The band of the Ga-O stretch of OH bonded to Ga (mixed with the antisymmetric Ga-O stretch of OH bonded to two Ga; the 3rd highest in wavenumber of 3 such; 2 modes per cell) on Ga2O3(010) (β phase, hydroxylated, terminal OH 5.8/nm², bridging OH 5.8/nm²) (cell area 1.4 nm²) was studied in rev-vdW-DF2, where its mean length of the stretching bonds equals 1.924 Å.

Within PBEsol on r2SCAN geometries, Fe on Hf's site in Hf (space group P63/mmc) (remark: not checked against measurements) is found to have a solution energy (against bulk Fe) of 1.09 eV.

Within r2SCAN+rVV10, an isolated slab with 8 metal-atom layers built from bulk antipolar Pbca Hf0.5Zr0.5O2 in the (011) orientation (indices based on a 10.0 × 5.2 × 5.1 Å unit cell, layered Hf/Zr ordering, 3 adsorbed H2O per face, 73 Å² surface cell) (remark: not checked against measurements) is found to have a surface stress along the cell's 7.29 Å edge (positive if tensile) of 2.08 N/m, a surface stress perpendicular to the cell's 7.29 Å edge (positive if tensile) of -0.71 N/m and a magnitude of the shear surface stress along the cell's 7.29 Å edge of 0.36 N/m.

An interstitial B atom (B_i) in hexagonal tungsten carbide WC (space group P-6m2, #187) (B at its preferred site, with 3 C in its coordination shell) was studied in r²SCAN (remark: rough, from a coarse k-mesh), where its relaxation volume equals 4.4 Å³.

Within PBEsol, interstitial He at the ⟨100⟩ edge dislocation in W (space group Im-3m) (Burgers vector ⟨100⟩, line along ⟨011⟩, glide plane (011), one defect per 8.9 Å of line) is found to have a distance from He to its nearest atom (in the bulk) of 1.87 Å and a Löwdin charge of He (in the bulk) of 0.25 e.

the surface reaction MoO2Cl2_ad → MoO2Cl_ad + Cl_ad on Si-terminated Mo3Si(110) in the presence of 14.8 coadsorbed H per nm² (surface cell area 1.35 nm²) was studied in harmonic transition-state theory on rev-vdW-DF2 (remark: this method missed its lab check on clean surfaces' barriers; the layer rearranges into a higher form than its reference, and a lower one may exist; an adsorbed state may be short-lived; may be too fast, as any rise to the separated fragments isn't counted), where its log10 of the forward rate constant in s⁻¹ (200 °C) equals 7.5, its log10 of the forward rate constant in s⁻¹ (300 °C) equals 8.4 and its log10 of the forward rate constant in s⁻¹ (400 °C) equals 9.1.

Within LAK on r2SCAN geometries, an O atom (neighbours Zn at 1.96 Å (which has 4 O), Zn at 1.99 Å (3 O), Zn at 2.05 Å (4 O), In at 2.08 Å (6 O); 2.52 Å from the defect) at an O vacancy with one H 2.1 Å away (charge -1; as H on metal; the missing O was bonded to 2 Ga and 1 Zn; the metals nearest to the vacant site are Ga at 1.4 Å, Ga at 1.4 Å, Zn at 2.1 Å, In at 3.1 Å and Zn at 3.1 Å) in a-InGaZnO (In:Ga:Zn = 1:1:2) (remark: such values missed their lab check; a learned potential made the glass; metals trap two of the electrons, and in HSE06 such forms are almost never as stable as charge +1) is found to have a quadrupole coupling C_Q of ¹⁷O of -3.17 MHz and a field-gradient asymmetry η of 0.20.

Within RPBE + harmonic transition-state theory on rescaled r2SCAN geometries and vibrations, C diffusing interstitially in tetragonal ruthenium oxide RuO2 (space group P4_2/mnm, #136) (along [001], the fastest diffusion direction) (remark: not checked against measurements; run without spin, though r2SCAN would give the crystal moments; one hop wasn't confirmed by a DFT saddle, so a barrier may be higher; most of the impurity would be trapped at vacancies, so a measured diffusivity would be lower) is found to have a log10 of the diffusivity in m²/s (100 °C) of -18.5, a log10 of the diffusivity in m²/s (400 °C) of -13.4, a log10 of the diffusivity in m²/s (800 °C) of -11.0, an activation energy of diffusion (Arrhenius slope at 400 °C) of 0.86 eV and a log10 of the diffusion prefactor D0 in m²/s (400 °C) of -7.0.

Ni on Ga's site in wurtzite GaN (space group P63mc) (charge -1, 2 unpaired electrons, no free-carrier scattering, 1e20 defects/cm³, 300 K, relaxation-time approximation) was studied in HSE06 (partly with r2SCAN force constants) + T-matrix and Boltzmann transport (remark: the same calculation in r2SCAN missed its lab check on dopants that give free carriers; the defect's scattering is probably a little low; leaves out scattering by the defect's spin or reorientation; from a small supercell, whose images affect the defect strongly), where its phonon frequency (below which 50% of the heat is carried) equals 2.7 THz and its phonon mean free path (below which 50% of the heat is carried) equals 230 nm.

Mo(N(CH3)2)3(ad) → Mo(N(CH3)2)2(ad) + N(CH3)2(ad) on Mo5Si3(110) (Si-terminated) was studied in harmonic transition-state theory on optB88-vdW//rev-vdW-DF2 (remark: the same calculation in rev-vdW-DF2 missed its lab check on barriers), where its log10 of the forward rate constant in s⁻¹ (200 °C) equals 12.0, its log10 of the forward rate constant in s⁻¹ (300 °C) equals 12.1, its log10 of the forward rate constant in s⁻¹ (400 °C) equals 12.1 and its log10 of the backward rate constant in s⁻¹ (300 °C, per site at unit coverages) equals 0.8.

Within optB86b-vdW on r2SCAN geometries, Os solute in cubic Mo (space group Im-3m, #229) (remark: the same calculation in r2SCAN missed its lab check on differences between solutes) is found to have an equilibrium activation energy of diffusion by vacancies, from its most stable site of 3.70 eV.

Si on Ga's site next to a vacancy of Ga in zinc-blende GaP (space group F-43m) (charge +1, spin 3/2, about Cs symmetry, nucleus: P with 4 Ga at 2.36 to 2.37 Å, 6.7 Å from the atom with the most spin, mean of 2 alike) was studied in r2SCAN on HSE06 geometries (remark: the ground state is unsure; the isotropic part lacks core polarization), where its isotropic ³¹P hyperfine coupling a equals 15.7 MHz and its axial ³¹P hyperfine coupling b (A∥ = a + 2b) equals 6.37 MHz.